First-principles data

Crystal, Space group, Theory, Remark, Result
Nd3BiO6, Ia-3, DFT-r2SCAN, -, density 7.11 g/cm³
S₂W, P6₃/mmc, HSE06+D3, -, magnetic moment 0.00 μB per atom
BiK₃O₄, P1̄, r²SCAN+rVV10, -, formation energy -1.48 eV per atom
Bi₈La₁₀O₂₇(0 1 0), P1, DFT-r2SCAN, may be polar, surface energy 0.32 J/m²